First-principles data

Within GGA-PBEsol, a neutral missing S atom (v$_{\mathrm{S}}$) (site 1 of 5) in Pb$_3$Sn$_3$S$_5$Se [Cm] (36-site supercell) is found to have a mean outward shift of the defect site's first shell of neighbours of -0.098 Å and a largest shift of a host atom of 0.187 Å.

A neutral missing Te atom (v$_{\mathrm{Te}}$) (site 4 of 4) in ordered W$_{0.5}$Mo$_{0.5}$Te$_2$ [P2$_1$/m] (24-site supercell) was studied in PBE+D3(BJ), where its mean outward shift of the defect site's first shell of neighbours equals 0.094 Å and its largest shift of a host atom equals 0.141 Å.

A neutral missing P atom (v$_{\mathrm{P}}$) in Al$_3$PAs$_2$ [P3m1] (24-site supercell) was studied in r2SCAN meta-GGA, where its mean outward shift of the defect site's first shell of neighbours equals -0.134 Å and its largest shift of a host atom equals 0.459 Å.

Within rVV10, a neutral Se vacancy (site 2 of 4) in GeSb2Se4 [R3m] (28-atom cell) is found to have a mean outward shift of the defect site's first shell of neighbours of -0.091 Å and a largest shift of a host atom of 0.141 Å.